Computed values

[PET-MAD-S 1.6 (machine-learned potential)] S8Sn2TaZr (space group No. 12): shear modulus (Hill average) = 25.61 GPa, Young's modulus (Hill average) = 63.45 GPa, Poisson's ratio (Hill average) = 0.239, longitudinal speed of sound in a polycrystal = 4.080 km/s, transverse speed of sound in a polycrystal = 2.391 km/s, elastic Debye temperature = 274.9 K
[MACE-MPA-0 (machine-learned potential)] Pb6S2Se3Te (space group No. 10): shear modulus (Hill average) = 22.01 GPa, Young's modulus (Hill average) = 56.59 GPa, Poisson's ratio (Hill average) = 0.285, longitudinal speed of sound in a polycrystal = 3.088 km/s, transverse speed of sound in a polycrystal = 1.692 km/s, elastic Debye temperature = 180.6 K
[PET-OMAD-S (machine-learned potential)] Al5N3P2 (space group No. 166): shear modulus (Hill average) = 81.42 GPa, Young's modulus (Hill average) = 210.8 GPa, elastic constant C11 = 236.8 GPa, elastic constant C12 = 133.1 GPa, elastic constant C13 = 116.9 GPa, elastic constant C33 = 349.8 GPa
[PET-OMat-S (machine-learned potential)] La2MgSc (space group No. 25): shear modulus (Hill average) = 17.19 GPa, Young's modulus (Hill average) = 42.59 GPa, Poisson's ratio (Hill average) = 0.239, longitudinal speed of sound in a polycrystal = 3.226 km/s, transverse speed of sound in a polycrystal = 1.889 km/s, elastic Debye temperature = 200.9 K
[SevenNet-l3i5 (machine-learned potential)] LaSb2Sc2Y (space group No. 74): shear modulus (Hill average) = 25.05 GPa, Young's modulus (Hill average) = 66.72 GPa, highest zone-centre vibration of the computed cell = 224.1 cm⁻¹, energy of mixing from YScSb and LaScSb in the P4/nmm structure = 11.62 meV/atom, Poisson's ratio (Hill average) = 0.331, longitudinal speed of sound in a polycrystal = 4.188 km/s
[PET-OMAD-S (machine-learned potential)] Hf2O8SiTi (space group No. 119): shear modulus (Hill average) = 78.37 GPa, Young's modulus (Hill average) = 209.7 GPa, highest zone-centre vibration of the computed cell = 950.2 cm⁻¹, energy of mixing from HfSiO4 and HfTiO4 in the I41/amd structure = 7.830 meV/atom, Poisson's ratio (Hill average) = 0.338, longitudinal speed of sound in a polycrystal = 6.842 km/s
[PET-MAD-S 1.6 (machine-learned potential)] BeMgTe3Zn (space group No. 156): shear modulus (Hill average) = 21.19 GPa, Young's modulus (Hill average) = 54.76 GPa, elastic constant C11 = 75.50 GPa, elastic constant C12 = 27.45 GPa, elastic constant C13 = 23.82 GPa, elastic constant C33 = 94.55 GPa
[PET-OMat-S (machine-learned potential)] AlGa2PSb2 (space group No. 156): shear modulus (Hill average) = 30.28 GPa, Young's modulus (Hill average) = 76.03 GPa, elastic constant C11 = 95.49 GPa, elastic constant C12 = 32.15 GPa, elastic constant C13 = 24.93 GPa, elastic constant C33 = 111.8 GPa
[PET-OMat-S (machine-learned potential)] SbSc2Se (space group No. 166): shear modulus (Hill average) = 37.28 GPa, Young's modulus (Hill average) = 95.57 GPa, elastic constant C11 = 117.3 GPa, elastic constant C12 = 41.01 GPa, elastic constant C13 = 58.57 GPa, elastic constant C33 = 106.5 GPa
[r²SCAN] ordered Hg0.5Cd0.5S0.5Te0.5 (space group No. 160): shear modulus (Hill average) = 13.59 GPa, Young's modulus (Hill average) = 37.10 GPa, elastic constant C11 = 67.81 GPa, elastic constant C12 = 34.55 GPa, elastic constant C13 = 32.73 GPa, elastic constant C33 = 78.64 GPa
[GGA-PBEsol] Ba2O6PbSn3 (space group No. 1): shear modulus (Hill average) = 18.06 GPa, Young's modulus (Hill average) = 46.63 GPa, highest zone-centre vibration of the computed cell = 578.4 cm⁻¹, energy of mixing from BaSn2O3 and BaPb2O3 in the C2/c structure = -3.790 meV/atom, Poisson's ratio (Hill average) = 0.291, longitudinal speed of sound in a polycrystal = 3.121 km/s
[PET-MAD-S 1.6+D3(BJ) (machine-learned potential)] CsK2InCl6 (space group R3): shear modulus (Hill average) = 3.58 GPa, Young's modulus (Hill average) = 10.05 GPa, elastic constant C11 = 24.06 GPa, elastic constant C12 = 18.65 GPa, elastic constant C13 = 14.14 GPa, elastic constant C33 = 18.15 GPa
[SevenNet-0 (machine-learned potential)] IrNiSn4 (space group No. 123): shear modulus (Hill average) = 16.74 GPa, Young's modulus (Hill average) = 47.35 GPa, elastic constant C11 = 118.4 GPa, elastic constant C12 = 79.75 GPa, elastic constant C13 = 78.57 GPa, elastic constant C33 = 118.7 GPa
[MACE-MPA-0 (machine-learned potential)] CoPd7 (space group No. 139): shear modulus (Hill average) = 57.29 GPa, Young's modulus (Hill average) = 152.9 GPa, elastic constant C11 = 192.9 GPa, elastic constant C12 = 134.6 GPa, elastic constant C13 = 132.5 GPa, elastic constant C33 = 196.0 GPa
[GGA-PBEsol] ClCs2ORb (space group No. 127): shear modulus (Hill average) = 6.36 GPa, Young's modulus (Hill average) = 17.09 GPa, elastic constant C11 = 21.08 GPa, elastic constant C12 = 15.08 GPa, elastic constant C13 = 13.89 GPa, elastic constant C33 = 39.96 GPa
[PET-OMat-S (machine-learned potential)] Co2Ti3Zn (space group No. 123): shear modulus (Hill average) = 38.98 GPa, Young's modulus (Hill average) = 106.8 GPa, elastic constant C11 = 177.4 GPa, elastic constant C12 = 122.6 GPa, elastic constant C13 = 122.6 GPa, elastic constant C33 = 154.0 GPa